{"formula": "WC-type molybdenum phosphide", "case": "+2% (11-20) biaxial strain", "xc": "r²SCAN+rVV10", "electronic density of states near the Fermi level (within about 0.2 eV) [states/eV per atom]": 0.377, "Fermi-surface average of v_F [10⁵ m/s]": 6.347, "Drude plasma energy ħω_p averaged over directions [eV]": 5.450, "bulk resistivity × MFP, directional mean [10⁻¹⁶ Ω m²]": 11.53, "total energy per atom referenced to zero strain [meV per atom]": 17.09, "average in-plane stress (σ_xx + σ_yy)/2 (tensile > 0) [GPa]": 9.368}
{"formula": "Y3ZrO", "sg": "Pm-3m", "xc": "DFT-LDA", "electronic density of states near the Fermi level (within about 0.2 eV) [states/eV per atom]": 1.044}
{"formula": "Rh2BaSb2", "sg": "I4/mmm, No. 139", "xc": "r²SCAN", "electronic density of states near the Fermi level (within about 0.2 eV) [states/eV per atom]": 0.817}
{"formula": "HgNa3F6", "sg": "R3, No. 146", "case": "under an applied pressure of 12 GPa", "xc": "vdW-DF-cx", "remark": "doubtful: the average over energy may be far from the value at the Fermi level itself, and can even change the other way", "electronic density of states near the Fermi level (within about 0.2 eV) [states/eV per atom]": 0.938}
{"formula": "ordered Hf0.25Zr0.75Ga", "sg": "Cm, No. 8", "xc": "r²SCAN+SOC", "electronic density of states near the Fermi level (within about 0.2 eV) [states/eV per atom]": 0.529}
{"formula": "GaMo2", "sg": "I4/mmm, No. 139", "xc": "HISS", "electronic density of states near the Fermi level (within about 0.2 eV) [states/eV per atom]": 0.584, "Fermi-surface average of v_F [10⁵ m/s]": 5.211}
{"formula": "HfGe3Zr4N2", "sg": "Fmmm", "xc": "DFT-LDA", "electronic density of states near the Fermi level (within about 0.2 eV) [states/eV per atom]": 0.681}
{"formula": "Pt3Al", "sg": "Pm-3m, No. 221", "xc": "HSE", "electronic density of states near the Fermi level (within about 0.2 eV) [states/eV per atom]": 0.562, "Fermi-surface average of v_F [10⁵ m/s]": 4.547}
{"formula": "CuAgBa2", "sg": "R3m, No. 160", "case": "-3% (11-20) biaxial strain", "xc": "r²SCAN+rVV10+SOC", "electronic density of states near the Fermi level (within about 0.2 eV) [states/eV per atom]": 0.683, "Fermi-surface average of v_F [10⁵ m/s]": 3.657, "total energy per atom referenced to zero strain [meV per atom]": 7.019, "average in-plane stress (σ_xx + σ_yy)/2 (tensile > 0) [GPa]": -1.011}
{"formula": "AlNi2AgO4", "sg": "I-42m, No. 121", "case": "constrained to the AgZn2AlO4 lattice", "xc": "r²SCAN", "remark": "doubtful: the run may have ended in a false, metastable or unconverged electronic or spin state", "electronic density of states near the Fermi level (within about 0.2 eV) [states/eV per atom]": 0.309, "spin polarization ratio near the Fermi energy [%]": -99.35}
{"formula": "Cu4S3O", "sg": "I-42m, No. 121", "case": "under an applied pressure of 5 GPa", "xc": "DFT-LDA", "electronic density of states near the Fermi level (within about 0.2 eV) [states/eV per atom]": 0.403}
{"formula": "Cu2Te2S", "sg": "C2/m, No. 12", "case": "+3% biaxial strain in (001), no Poisson relaxation", "xc": "HSE", "electronic density of states near the Fermi level (within about 0.2 eV) [states/eV per atom]": 0.273, "total energy per atom referenced to zero strain [meV per atom]": 13.03, "average in-plane stress (σ_xx + σ_yy)/2 (tensile > 0) [GPa]": 2.567}
{"formula": "SnGe5", "sg": "P3m1", "xc": "r²SCAN", "electronic density of states near the Fermi level (within about 0.2 eV) [states/eV per atom]": 0.032}
{"formula": "GaAg2Ce", "sg": "Fm-3m, No. 225", "xc": "PBEsol+SOC", "electronic density of states near the Fermi level (within about 0.2 eV) [states/eV per atom]": 1.746, "maximum spin magnetic moment on a single atom [μB]": 0.458, "maximum absolute site-resolved orbital moment m_orb [μB]": 0.430}
{"formula": "Zn2Pd2Ca", "sg": "I4/mmm, No. 139", "xc": "GGA-PBEsol", "electronic density of states near the Fermi level (within about 0.2 eV) [states/eV per atom]": 0.353, "Drude plasma energy ħω_p averaged over directions [eV]": 5.386, "ħω_p,ab [eV]": 5.751, "intraband plasma frequency ω_p (E ∥ c) [eV]": 4.569, "bulk resistivity × MFP, directional mean [10⁻¹⁶ Ω m²]": 13.74, "(ρλ)_ab [10⁻¹⁶ Ω m²]": 12.43}
{"formula": "AgCu3Nb6", "sg": "Amm2, No. 38", "case": "-1.5% (010) biaxial strain", "xc": "GGA-PBEsol", "electronic density of states near the Fermi level (within about 0.2 eV) [states/eV per atom]": 0.594, "total energy per atom referenced to zero strain [meV per atom]": 6.790, "average in-plane stress (σ_xx + σ_yy)/2 (tensile > 0) [GPa]": -4.868}